DFT results

| formula | symmetry | system | theory | remark | result |
|---|---|---|---|---|---|
| monoclinic Ca4Bi4O8IBr3 | No. 8 | ε_biax = -1.5% in the (010) plane, all other strains zero | DFT-r2SCAN | - | calculated energy band gap 3.53 eV |
| orthorhombic In2LaPt intermetallic | No. 63 | - | BEEF-vdW | - | electronic density of states near the Fermi level (within about 0.2 eV) 0.681 states/eV per atom |
| As2S2Se | R3m | - | PET-OMAD-S+D3(BJ) (machine-learned potential) | - | Hill shear modulus 28.66 GPa; aggregate Young's modulus Y (VRH) 72.80 GPa; C11 106.3 GPa; C12 37.17 GPa; C13 33.81 GPa; C33 66.32 GPa |
| CoPt2Pd | P4/mmm | - | vdW-DF | - | magnetic moment per atom 0.70 Bohr magnetons per atom |
| Sr3As2 | Immm | - | DFT-r2SCAN | without LO-TO splitting | ω_max(Γ) 158 cm⁻¹ |
| tetragonal MnCo3Al2 intermetallic | No. 123 | - | DFT-PBEsol | - | K0 202 GPa |
| tetragonal Hf4NiAs (hafnium nickel arsenide) | No. 124 | - | PBEsol+DMFT | - | largest persistent d-electron local moment in the paramagnet 0.071 μB; largest instantaneous d-shell moment m_inst 1.074 μB; quasiparticle mass enhancement factor m*/mb 1.064 |
| tetragonal Ru2CoAl3 intermetallic | No. 123 | - | DFT-r2SCAN | doubtful: it includes the strain energy of another functional's geometry | formation energy -0.64 eV/atom |